DFT results

Experiment gives Ge3N4 (phase not stated) a static permittivity of 6.5 (film). germanium nitride (Ge<sub>3</sub>N<sub>4</sub>) (space group Fd-3m, #227) (using the Si<sub>3</sub>N<sub>4</sub> cell parameters) was studied in GGA-PBE, where its static dielectric constant equals 12.
Within GGA-PBEsol, SiGeN<sub>2</sub>O (space group P2<sub>1</sub>, #4) (+2% (100) biaxial strain, out-of-plane dimension fixed) is found to have a static dielectric constant of 7.
Within GGA-PBEsol, MgCdZn<sub>2</sub>S<sub>4</sub> (space group P3m1, #156) ((0001) in-plane biaxial strain of +0.5%) is found to have a static dielectric constant of 9.
BiAlS<sub>3</sub> (space group R3c, #161) (under an applied pressure of 1 GPa) was studied in GGA-PBEsol, where its static dielectric constant equals 30.
In the lab, unstrained AlN (P63mc) shows a static permittivity of 9 (approximate). Within GGA-PBE, layered hexagonal AlN (space group P63/mmc) (-2.4% uniaxial strain along [0001]) (remark: doubtful) is found to have a static dielectric constant of 14.
BaK<sub>2</sub>S<sub>2</sub> (space group P-3m1, #164) was studied in GGA-PBEsol, where its static dielectric constant equals 10.
lithium calcium germanate (Li<sub>2</sub>CaGeO<sub>4</sub>) (space group I-42m, #121) (-1.5% (001) biaxial strain, out-of-plane dimension fixed) was studied in GGA-PBEsol, where its static dielectric constant equals 9.
In experiments on YScO3 (amorphous), the static permittivity is 17 (film). Within GGA-PBEsol, yttrium scandate (YScO<sub>3</sub>) (space group P3m1, #156) is found to have a static dielectric constant of 22.